Simulation summary

r2SCAN+rVV10 run on a single Mg adatom on bare TaC(100) (remark: this method missed its lab check on barriers) finished: minimum activation energy for surface diffusion by hopping = 0.272 eV
r2SCAN+rVV10 run on Nb monomer on monolayer MoSe2 (remark: this method missed its lab check on barriers) finished: minimum activation energy for surface diffusion by hopping = 0.580 eV